| compound | method | remark | log10 of the forward rate constant in s⁻¹ at 200 °C, per site at unit coverages | log10 of the forward rate constant in s⁻¹ at 300 °C, per site at unit coverages | log10 of the forward rate constant in s⁻¹ at 400 °C, per site at unit coverages | log10 of the site-normalized backward rate constant in s⁻¹ at unit coverages, 300 °C |
|---|---|---|---|---|---|---|
| CHCHCHCC + O → CCHCHCC + OH reaction with all species adsorbed on Ru(10-11) | harmonic transition-state theory on r²SCAN+rVV10//rev-vdW-DF2 | the same calculation in rev-vdW-DF2 missed its lab check on barriers | 0.9 | 3.1 | 4.5 | 4.7 |